First-principles data

We ran v2-sregTM on a (100) film of RhPdAs (about 8 Å thick (on the ordered crystal's own axes)) and found that its density of states within about 0.2 eV of the Fermi level is 0.535 states/eV per atom.
When a (1 1 1) slab of Ag₃Te in Pm3̄m, no. 221 (film 9.8 angstroms in thickness) is calculated with r2SCAN, the density of states within about 0.2 eV of the Fermi level is 0.202 states/eV per atom.
We ran r2SCAN on a (112̄0) slab of Co₂AgAl in P3m1, no. 156 (film 5.4 angstroms in thickness) and found that its density of states within about 0.2 eV of the Fermi level is 0.608 states/eV per atom, its spin polarisation near the Fermi level is -45.84 % and its largest spin moment on one atom is 2.155 μB.
When a (101̄1) slab of Ba₄Zn₂In in R3̄m, no. 166 (film 4.9 angstroms in thickness) is calculated with vdW-DF, the density of states within about 0.2 eV of the Fermi level is 1.157 states/eV per atom.
We ran rev-vdW-DF2 on Hf4C2SiGe in P-6m2 and found that its density of states within about 0.2 eV of the Fermi level is 0.336 states/eV per atom.
We ran PBEsol on the (10-10) surface of Zr6CO2 in P-31m (14.6 Å film) and found that its density of states within about 0.2 eV of the Fermi level is 0.843 states/eV per atom.
We ran r2SCAN+SOC on a (1 1 1) slab of Cu₃Sn in Pm3̄m, no. 221 (film 8.8 angstroms in thickness) and found that its density of states within about 0.2 eV of the Fermi level is 0.410 states/eV per atom.
We ran HSE06 on FeCo₄Pt in P6/mmm, no. 191 and found that its density of states within about 0.2 eV of the Fermi level is 0.383 states/eV per atom, its spin polarisation near the Fermi level is -44.43 % and its largest spin moment on one atom is 3.301 μB.
We ran r2SCAN on a (1 0 0) slab of La₃IrPt₂ in C2/m, no. 12 (film 20.6 angstroms in thickness) and found that its density of states within about 0.2 eV of the Fermi level is 0.630 states/eV per atom.
We ran r2SCAN on a (1 0 0) slab of Ba₄Sr₄Ca₅ in I4/m, no. 87 (film 14.8 angstroms in thickness) and found that its density of states within about 0.2 eV of the Fermi level is 1.360 states/eV per atom.
We ran HISS on a (0 1 0) slab of Sc₃As₂ in Pnma, no. 62 (film 3.9 angstroms in thickness) and found that its density of states within about 0.2 eV of the Fermi level is 0.897 states/eV per atom.
We ran HSE06 on a (112̄0) slab of CaLaPd₂As₂ in P3̄m1, no. 164 (film 6.4 angstroms in thickness) and found that its density of states within about 0.2 eV of the Fermi level is 0.566 states/eV per atom.
We ran HSE06 on the (101) surface of Ta5Rh4Pd in P4/mmm (11.2 Å film) and found that its density of states within about 0.2 eV of the Fermi level is 0.604 states/eV per atom.
We ran r2SCAN+SOC on Ba₂Mn₃As₂O₂ in I4/mmm, no. 139 (remark: not the ground state) and found that its density of states within about 0.2 eV of the Fermi level is 0.495 states/eV per atom, its largest spin moment on one atom is 3.607 μB and its largest orbital moment on one atom, in size is 0.018 μB.
When a (1 1 0) slab of Co₂Pt in I4/mmm, no. 139 (film 5.6 angstroms in thickness) is calculated with BEEF-vdW, the density of states within about 0.2 eV of the Fermi level is 1.242 states/eV per atom, the spin polarisation near the Fermi level is -64.86 % and the largest spin moment on one atom is 1.921 μB.
We ran HSE06 on a (0 0 1) slab of Au₆CuIn₂ in P4₂/mnm, no. 136 (film 8.0 angstroms in thickness) (remark: doubtful) and found that its density of states within about 0.2 eV of the Fermi level is 0.339 states/eV per atom.